When interstitial Si in Pd2Si (P-62m) is calculated with r2SCAN (remark: not checked against measurements; the vibrations may not be converged with the k-points; a lower path may exist; the crystal distorts easily, so it may depend on the cell; may be far off, as the crystal is nearly unstable; an unusually large prefactor, for which the harmonic approximation is untested), the Vineyard attempt frequency in the basal plane is 84000 THz.
When the Nb adatom on Al/Nb-terminated D022 Al3Nb(112) (ideal cut) is calculated with r2SCAN (remark: not checked against measurements; its lowest form is Nb on Al's site plus Al adatom; a lower path may exist; uses lower magnetic states in which it wasn't relaxed), the Vineyard prefactor for hopping across [11-1] is 1.6 THz and the magnitude of the imaginary frequency at the saddle point, across [11-1] is 1.8 THz.
When a single aluminum atom adsorbed on the Ca-terminated (311) facet of Al₂Ca in the C15 phase (ideal cut, lowest-energy termination) is calculated with r2SCAN (remark: not checked against measurements; a lower path may exist; this ideal face wouldn't be stable in equilibrium), the Vineyard prefactor for hopping across [0-11] is 190 THz and the magnitude of the imaginary frequency at the saddle point, across [0-11] is 1.4 THz.
We ran r2SCAN on the Ir vacancy on fcc Ir(331) (ideal cut) (remark: not checked against measurements) and found that its Vineyard prefactor for hopping across [-110] is 22 THz and its magnitude of the imaginary frequency at the saddle point, across [-110] is 2.6 THz.
When the Al vacancy on Al-terminated θ-CuAl2(110) (top atoms shifted to the lowest form found in the cut's own cell) is calculated with r2SCAN (remark: not checked against measurements; the path runs obliquely to this direction), the hop-rate prefactor along [1-11] (Vineyard, harmonic approximation) is 5.4 THz and the modulus of the imaginary normal-mode frequency at the saddle-point configuration, jump along [1-11] is 2.0 THz.
We ran r2SCAN on the Nb adatom on Si-terminated C40 NbSi2(10-11) (top atoms shifted to the lowest form found in the cut's own cell) (remark: not checked against measurements; its lowest form is Nb on Si's site plus Si adatom; a lower path may exist; uses lower magnetic states in which it wasn't relaxed; this form of the face wouldn't be stable in equilibrium) and found that its hop-rate prefactor along [010] (Vineyard, harmonic approximation) is 0.46 THz and its modulus of the imaginary normal-mode frequency at the saddle-point configuration, jump along [010] is 3.3 THz.
When the Cu vacancy on Al/Cu-terminated D513 Cu2Al3(11-20) (ideal cut) is calculated with r2SCAN (remark: not checked against measurements; this ideal face wouldn't be stable in equilibrium), the Vineyard prefactor for hopping across [001] is 30 THz and the magnitude of the imaginary frequency at the saddle point, across [001] is 1.8 THz.
When a single Ti adatom on C49 TiSi₂(001) with mixed Si/Ti termination (ideal cut) is calculated with r2SCAN (remark: not checked against measurements; its lowest form is Ti on Si's site plus Si adatom; uses lower magnetic states in which it wasn't relaxed; this ideal face wouldn't be stable in equilibrium), the hop-rate prefactor along [100] (Vineyard, harmonic approximation) is 46 THz and the modulus of the imaginary normal-mode frequency at the saddle-point configuration, jump along [100] is 2.5 THz.
We ran r2SCAN on the ZrSi₂(001) surface Si vacancy (C49, Si/Zr-terminated) (ideal cut) (remark: not checked against measurements; a lower path may exist; this ideal face wouldn't be stable in equilibrium) and found that its Vineyard prefactor for hopping across [100] is 33 THz and its magnitude of the imaginary frequency at the saddle point, across [100] is 2.6 THz.
When the Sc adatom on (211)-oriented L12 Al₃Sc with a mixed Al/Sc outermost layer (ideal cut, lowest-energy termination) is calculated with r2SCAN (remark: not checked against measurements; uses lower magnetic states in which it wasn't relaxed), the hop-rate prefactor along [01-1] (Vineyard, harmonic approximation) is 6.9 THz and the modulus of the imaginary normal-mode frequency at the saddle-point configuration, jump along [01-1] is 0.8 THz.
When the Lu adatom on Lu-terminated CrB-type LuSi(010) (ideal cut, lowest-energy termination) is calculated with r2SCAN (remark: not checked against measurements; uses lower magnetic states in which it wasn't relaxed; this ideal face wouldn't be stable in equilibrium), the hop-rate prefactor along [001] (Vineyard, harmonic approximation) is 2.8 THz and the modulus of the imaginary normal-mode frequency at the saddle-point configuration, jump along [001] is 0.7 THz.
When the vacancy left by removing one Ca atom from the Ca-terminated (010) surface of CrB-type CaSi (ideal cut, lowest-energy termination) is calculated with r2SCAN (remark: not checked against measurements; uses lower magnetic states in which it wasn't relaxed), the hop-rate prefactor along [001] (Vineyard, harmonic approximation) is 9.2 THz and the modulus of the imaginary normal-mode frequency at the saddle-point configuration, jump along [001] is 2.6 THz.
When the Si adatom on Si-terminated CuAl2-type Ta2Si(211) (ideal cut) is calculated with r2SCAN (remark: not checked against measurements; another, rearranged cut of this plane is lower; this ideal face wouldn't be stable in equilibrium), the hop-rate prefactor along [-111] (Vineyard, harmonic approximation) is 15 THz and the modulus of the imaginary normal-mode frequency at the saddle-point configuration, jump along [-111] is 3.5 THz.
When an adsorbed Si atom on C49 HfSi₂(021) with Si termination (ideal cut) is calculated with r2SCAN (remark: not checked against measurements; another, rearranged cut of this plane is lower; this ideal face wouldn't be stable in equilibrium), the hop-rate prefactor along [100] (Vineyard, harmonic approximation) is 13 THz and the modulus of the imaginary normal-mode frequency at the saddle-point configuration, jump along [100] is 2.1 THz.
We ran r2SCAN on the Rh adatom on Rh/Si-terminated MnP-type RhSi(010) (ideal cut) (remark: not checked against measurements; a lower path may exist) and found that its Vineyard prefactor for hopping across [100] is 59 THz and its magnitude of the imaginary frequency at the saddle point, across [100] is 2.8 THz.
When the Si vacancy on Mo/Si-terminated A15 Mo3Si(100) (ideal cut, lowest-energy termination) is calculated with r2SCAN (remark: not checked against measurements; a lower path may exist), the Vineyard attempt frequency (along the faster of two perpendicular surface axes) is 380 THz and the magnitude of the saddle's imaginary frequency (along the faster of two perpendicular surface axes) is 2.3 THz.